DFT results

With r²SCAN, we obtain for Ba1 Mn1 O6 W1 in P312 a lowest Γ-point phonon frequency excluding acoustic modes (imaginary reported as negative) of 67.55 cm^-1.

With GGA-PBEsol, we obtain for Al3 As3 In1 P1 in P3m1 a lowest Γ-point phonon frequency excluding acoustic modes (imaginary reported as negative) of 42.42 cm^-1, an isotropic average of the lattice thermal conductivity tensor at 300 K of 17.69 W m-1 K-1, a basal-plane (⊥ c) lattice thermal conductivity at T = 300 K of 21.68 W m-1 K-1, a κ_ph ∥ c at 300 K of 9.697 W m-1 K-1 and a Tr(κ_L)/3 at 300 K with zero isotopic mass variance of 17.70 W m-1 K-1.

Calculations on Al2 O9 Sr3 Ti1 in P-3m1 (-0.5% biaxial strain in the (0001) plane) with MACE-MPA-0 (machine-learned potential) yield a lowest Γ-point phonon frequency excluding acoustic modes (imaginary reported as negative) of 107.5 cm^-1.

With r²SCAN, we obtain for CaAu2AgZn2 in P-3m1 (-1% biaxial strain in the (0001) plane) a lowest Γ-point phonon frequency excluding acoustic modes (imaginary reported as negative) of 59.48 cm^-1.

Calculations on MgPt6Pd in Fm-3m with PET-OMAD-S (machine-learned potential) yield a lowest Γ-point phonon frequency excluding acoustic modes (imaginary reported as negative) of 93.32 cm^-1.

With GGA-PBEsol, we obtain for Cl5 Fr2 Na3 in C2/m a lowest Γ-point phonon frequency excluding acoustic modes (imaginary reported as negative) of 37.36 cm^-1.

Calculations on Ag1 Br5 Sr2 in C2/c with GGA-PBEsol yield a lowest Γ-point phonon frequency excluding acoustic modes (imaginary reported as negative) of 25.49 cm^-1, an average ε_∞ of 4.140 and a polarization-averaged long-wavelength refractive index of 2.035.

With rVV10, we obtain for ordered TiS1.5Te0.5 in P3m1 a lowest Γ-point phonon frequency excluding acoustic modes (imaginary reported as negative) of 30.51 cm^-1.